1. one N2 molecule on free-standing monolayer 1H-MoS2 with a vacancy of one Mo and all its six S neighbours, in its physisorption well: r2SCAN+rVV10 (remark: the molecule can also react with the sheet) N-N bond length in the molecule 1.099 Å, largest displacement of an atom of the sheet 0.00 Å, net spin moment 6 μB